Within GGA-PBEsol, the Sn impurity on the (111) surface of copper (space group Fm-3m) (close-packed A step (square microfacet), unreconstructed vicinal (557) surface, terrace width 12.4 Å, one Sn per 7.6 Å of step length) (remark: not checked against measurements; sensitive to the k-mesh) is found to have a step binding energy (most stable step site vs. most stable terrace site, positive if the step is favored) of 0.19 eV, a ΔE<sub>step</sub> per unit step length (Sn, terrace → step) of -25 meV/Å, a log₁₀ of the step/terrace Boltzmann population ratio per site at 25 °C (lowest-energy site of each, dilute limit) of 3.2, a log₁₀ of the step/terrace Boltzmann population ratio per site at 200 °C (lowest-energy site of each, dilute limit) of 2.0 and a log₁₀ of the step/terrace Boltzmann population ratio per site at 400 °C (lowest-energy site of each, dilute limit) of 1.4.